{"formula": "atomic boron incorporated interstitially just below the Si-terminated (111) facet of CoSi₂", "case": "most stable subsurface site within 2.58 Å of the surface, 2.0 B per nm²", "xc": "BEEF-vdW on rescaled rev-vdW-DF2 geometries", "remark": "the same calculation in rev-vdW-DF2 missed its lab check on pure metals; the thin clean slab is slightly more stable with its upper planes slid; metastable, as a structure with a displaced host atom lies over 1 eV lower", "absorption energy of B relative to BH₃(g) − 3/2 H₂(g) (negative = exothermic) [eV]": 1.03, "relative energy vs. surface B [eV]": 0.98}